{"formula": "m-ZrO2", "case": "F_O–Sr_Zr, charge 0, spin 1/2, on the O site with 3 Zr at a mean 2.09 Å, about C1 symmetry, nucleus: Zr with 7 O at 2.05 to 2.25 Å, 3.12 Å from the atom with the most spin", "xc": "r2SCAN on HSE06 geometries", "remark": "this charge is never the stable one; the isotropic part is numerically unsure by about 3 MHz; the isotropic part lacks core polarization; in a test radical the isotropic part was over 25% off the all-electron value", "isotropic component of the ⁹¹Zr hyperfine tensor [MHz]": 4.23}